crystal  system  functional  remark  isotropic ⁹¹Zr hyperfine coupling a [MHz]
monoclinic zirconia  Zn_Zr center, charge -1, spin 1/2, about C1 symmetry, nucleus: Zr with 7 O at 2.06 to 2.28 Å, 2.13 Å from the atom with the most spin  DD-PBE0 on HSE06 geometries  this charge is never the stable one; the isotropic part is numerically unsure by about 3 MHz; the isotropic part lacks core polarization  9.76